Task: estimate the r²SCAN+rVV10 result for a neutral S atom on As's site in unpassivated clean AlAs(110) surface (1.36 nm² slab cell).
Answer: Bader charge of S in the top atomic layer -1.67 e, Bader charge of the S atom in the second atomic layer -1.72 e, Bader charge of S in the second subsurface layer -1.69 e, S Bader charge (4th atomic layer) -1.68 e and Bader atomic charge of S in layer 6 -1.68 e